Calculated properties

* AlH3(N(CH3)3) adsorbed on Al-terminated Al3Ti(110) precovered with 10.0 Cl per nm², 1.4 nm² cell: rev-vdW-DF2 (remark: the surface itself rearranges; an adsorbed state may be short-lived; it may split as it lands; the layer has a lower arrangement that the search missed; may include a further rebuilding of the surface) d_min(Al_ads-Al_surf) 2.74 Å, shortest Al–Ti bond length between adsorbate and surface 3.00 Å, shortest H–Ti bond length between adsorbate and surface 1.82 Å, shortest H–Al bond length between adsorbate and surface 1.77 Å, Al–N bond length in the adsorbate 2.12 Å, C–N bond length in the adsorbate 1.49 Å
* amorphous InGaZnO_x (In/Ga/Zn molar ratio 5/1/3), O atom (neighbours Ga at 1.93 Å (which has 4 O), Zn at 2.09 Å (5 O), In at 2.15 Å (5 O), In at 2.18 Å (6 O)), defect-free, quenched sample 2, 1 eV broadening, energy scale calibrated to ZnO's measured peak: LAK with a full core hole on r²SCAN geometries (remark: not checked against measurements; a learned potential made the glass) peak absorption cross section at the oxygen K edge (1st peak out of 3) 1.03 Mb, O K-edge XANES peak height (absolute cross section, 2nd of 3 peaks) 0.89 Mb, oxygen K-edge X-ray absorption cross section at peak 3 of 3 0.85 Mb
* Si2Cl6 adsorbed on Co/Si-terminated CoSi(100) precovered with 3.4 CO per nm², 1.17 nm² cell: rev-vdW-DF2 (remark: this method missed its lab check on clean surfaces; an adsorbed state may be short-lived) change in adsorption energy relative to the clean surface (positive = weaker binding) 0.64 eV
* F-terminated α-Al2O3(0001) (10.2 F/nm²), ligand transfer F* + SiCl2(CH3)2 → Cl* + SiFCl(CH3)2, which hands Cl to a top Al atom (originally bonded to 2 O and 2 F), 1.37 nm² cell: ωB97M-V//r²SCAN+rVV10 (remark: r2SCAN+rVV10 missed its lab check on barriers; a more strongly bound state lies off this path; the starting site has a lower form) overall energy barrier, desorption included (largest energy rise from any state to any later state) 0.53 eV
* reaction Al(dmap)(CH3)2* → Al(CH3)2* + dmap* on Al/Cu-terminated θ-CuAl2(101), dmap: 1-dimethylamino-2-propoxide: r²SCAN+rVV10//rev-vdW-DF2 (remark: the same calculation in rev-vdW-DF2 missed its lab check; DFT didn't follow the whole path) energy barrier for the surface reaction from the adsorbed initial state 0.92 eV, apparent activation energy relative to the gas-phase reactant -0.76 eV
* amorphous InGaZnO_x (In/Ga/Zn molar ratio 10/1/1), In atom (bonded to 5 O at 2.05 to 2.23 Å), defect-free, quenched sample 6: r²SCAN with semicore states (remark: such values missed their lab check, which had only other elements; a learned potential made the glass) ¹¹⁵In nuclear quadrupole coupling constant (C_Q) 356 MHz
* freestanding (101)-oriented tetragonal Hf0.5Zr0.5O2 (P42/nmc) thin film with a thickness of 6 cation layers, indexed on a 3.6 × 3.6 × 5.2 Å cell, Hf and Zr in alternate planes, with 2 H2O taken up on each face, doped with 1 Ti for Hf per 45 Å² cell, dopants in the second cation layer at the face with the higher vacuum level before doping: one-shot HSE06 on r²SCAN+rVV10 orbitals and geometries (remark: not checked against measurements) energy of solution of rutile TiO2 with formation of monoclinic HfO2 0.057 eV per Ti
* GeH4 on F-functionalized α-cristobalite SiO2(101) (4.9 F per nm²), coverage 0.61 per nm², intact: r²SCAN+rVV10 closest nonbonded contact between adsorbate Ge and surface F 3.36 Å, maximum adsorption-induced Ge–H bond length change 0.006 Å
* interstitial oxygen near the interfaces of SiO2 with the two polar faces of GaN, 5.1 Å into the GaN from interface 2, the N face, (000-1), of GaN against SiO2, bonded to 4 Ga at charge +2, bonded to 3 Ga at charge -2: DFT-HSE06 (remark: one site in one model; includes a wider rearrangement of the stack; the defect moves or rebonds away from this site; this method missed its lab check) Fermi level above the amorphous SiO2 VBM at which charge states +1 and 0 have equal formation energy 2.65 eV, conduction band minimum of amorphous SiO2 minus the (+1/0) charge transition level 4.82 eV
* amorphous indium zinc oxide with an atomic In:Zn ratio of 5:1, O atom (bonded to 3 In and 1 Zn; 2.71 Å from the defect) at an O vacancy with one H 3.7 Å away (charge -1; as H on metal; the missing O was bonded to 3 In; the metals nearest to the vacant site are In at 1.9 Å, In at 2.0 Å, In at 2.4 Å, In at 2.7 Å and Zn at 4.0 Å): DFT-r2SCAN (remark: not checked against measurements; a learned potential made the glass; the structure isn't a minimum in HSE06; it may ionize in a larger cell; metals trap two of the electrons, and in HSE06 such forms are almost never as stable as charge +1; without the cell's charged background, about 0.2 eV higher per unit of positive charge; with the core hole its sign may differ) initial-state chemical shift of the O 1s binding energy from its mean in the defect-free film -0.03 eV, initial-state O 1s core-level binding energy shift relative to the same atom in the defect-free structure 0.04 eV
* aqueous reaction between HF and SiH(OH)2-H that breaks the Si–H bond, 3 further explicit waters, etchant at 1 mol/L, associative path: ωB97M-V/C-PCM//B3LYP-D4 (remark: this method missed its lab check) Δ‡G at 25 °C (greatest increase from the reactants or any preceding local minimum) 72.4 kJ mol⁻¹, decadic logarithm of the Eyring–Polanyi rate per bond in s⁻¹ at 25 °C with etchant at 1 mol dm⁻³ 0.1
* bilayer of GaSe-type Ga2SeTe (Se-Ga-Ga-Te from the bottom) on ZrSe2 in AbC AccA stacking, sites lettered from the bottom, anions in capitals, strained to a common lattice: optB86b-vdW (remark: not checked against measurements; rough, as the gap is nearly or fully closed; sensitive to the choice of valence shells) interlayer distance between facing atomic planes 3.098 Å
* reaction SiH2I2* → SiHI2* + H* on Si-terminated IrSi(011) (axes b < a < c) precovered with 4.4 PF3 per nm², 1.57 nm² cell: RPBE//rev-vdW-DF2 (remark: the barrier may be too low, as DFT didn't follow the whole path) apparent activation energy relative to the gas-phase reactant 2.66 eV
* the gas-phase dissociative ionization e⁻ + AlMe2(OSiMe3) → AlMe(OSiMe3)⁺ (rearranged) + CH3 + 2 e⁻: CCSD(T)//ωB97X-D3(BJ) (remark: not checked against measurements) thermochemical threshold at 0 K 9.79 eV
* cubic yttrium oxide, V_Y, on the Y site with 6 O neighbours at a mean 2.28 Å, net spin 3 μB at charge +2 and 2 μB at charge +1: HISS (remark: the spin is unsure) configuration coordinate displacement ΔQ for the +2/+1 transition 2.77 amu^½ Å, maximum displacement of any atom between the q = +2 and q = +1 geometries 0.18 Å
* gallium nitride, Br_N, charge +2: r²SCAN + T-matrix (remark: not checked against measurements; the defect's scattering is probably a little low; a charged defect's resonance can depend on the cell's size) lowest resonant phonon-scattering frequency, sharp or broad, from the scattering phase shifts 2.8 THz
* amorphous In-Ga oxide (In:Ga = 2:1), In atom (with a share of the trapped electrons; neighbours O at 2.16, 2.21, 2.39 and 2.52 Å; nearest metal In at 3.09 Å; 2.83 Å from the defect) at interstitial H (charge -1; as a hydroxyl; nearest metals In at 2.5 Å, Ga at 2.7 Å, In at 2.8 Å, In at 2.8 Å and Ga at 2.9 Å): DFT-r2SCAN (remark: a learned potential made the glass; it may ionize in a larger cell; metals trap two of the electrons, and in HSE06 such forms are almost never as stable as charge +1; includes a lasting rearrangement of the glass) excess s-electron population in the atomic sphere over that of the same atom in the absence of the defect 0.27
* Gd substituting for Hf at the 180° domain wall on (110) in ferroelectric orthorhombic (Pca2_1) HfO2, with the tetragonal pattern reversed and the polar layers in register, charge -1, defect at (0, 0, 0) of the non-polar parent's cell, one defect per 73 Å² of wall, wall moving with oxygen crossing the cation plane: PBEsol on r²SCAN+rVV10 geometries (remark: not checked against measurements; depends on the cell's width) energy barrier for moving the defect-free domain wall over the same wall area 0.276 eV
* amorphous gallium zinc oxide with an atomic Ga:Zn ratio of 1:5, O atom (bonded to 1 Ga and 3 Zn at 1.88 to 2.12 Å), defect-free, quenched sample 5: r²SCAN with semicore states (remark: such values missed their lab check; a learned potential made the glass) NQCC C_Q for ¹⁷O 1.78 MHz
* aqueous Zn–Te oxidation reaction between H2O2 and the Zn(OH)(H2O)2–TeH molecular cluster model of ZnTe, 3 further explicit waters, etchant at 1 mol/L, multistep oxidation: PBE0-D3(BJ)/SMD//B3LYP-D4 (remark: this method missed its lab check; the metal has fewer neighbors than in many solids, so may react far more easily than its film; the metal may hold too few waters; ωB97M-V's barriers on metals are below measured ones) Δ‡G at 25 °C (greatest increase from the reactants or any preceding local minimum) 85.9 kJ mol⁻¹, decadic logarithm of the Eyring–Polanyi rate per bond in s⁻¹ at 25 °C with etchant at 1 mol dm⁻³ -2.3
* amorphous SiO2 on amorphous InGaZnO4 (model 2), added F atom (bonded to 1 Si at 1.61 Å; 2.1 Å into the amorphous SiO2 from the interface) at an O vacancy with added 2 F (charge 0; 1.8 Å into the amorphous SiO2 from the interface) in a stack: DFT-HSE06 (remark: one small model of the interface) IAO-derived net atomic charge q(F) in the ground state -0.53 e
* the aqueous cleavage of the Ga-As bond of Ga(OH)2(H2O)-AsH2 (a cluster model of GaAs) by acid hydrolysis with H3O⁺, 1 further explicit water, etchant at 1 mol/L, hydrolysis: r²SCAN-D4/SMD//B3LYP-D4 (remark: this method missed its lab check; includes the metal's uptake of water; the metal may hold too few waters; with so few waters the separated reactants lie too high, so the etchant seems too reactive) ΔG(separated reactants → product complex) at 25 °C -3.9 kJ mol⁻¹
* excess K atom in non-crystalline HfO2, Fermi level at mid-gap: HSE06 on r²SCAN geometries (remark: not checked against measurements; a learned potential made the glass) most stable charge state 1 e
* cubic nickel monoaluminide (space group Pm-3m), vacancy-mediated Sb diffusion, starting from Sb on Ni's site and a vacancy of Ni, whose lowest pair has Sb moved to Al's site: DFT-r2SCAN magnetic moment of Sb at the transition state 0 Bohr magnetons, transition-state relaxation volume 17.9 Å3, minimum Sb-Ni distance at the transition state 2.39 Å, minimum Sb-Al distance at the transition state 2.73 Å